DFT results

Compound	Symmetry	Functional	Result
BiLaS	P4/nmm	r²SCAN+rVV10	mean Bader charge (La) 1.78 e; mean Bader charge (Bi) -0.44 e; mean Bader charge (S) -1.34 e
BeYbF4	P21/c	DFT (r2SCAN)	mean Bader charge (Yb) 1.73 e; mean Bader charge (Be) 1.78 e; mean Bader charge (F) -0.88 e